r2SCAN predicts that SrPt3In3 in P63/m, hexagonal has an interband ε2 (0.5 eV) of 81, an interband ε2 (0.75 eV) of 60, an interband ε2 (1 eV) of 40, an interband ε2 (1.25 eV) of 40, an interband ε2 (1.5 eV) of 24 and an interband ε2 (2 eV) of 14.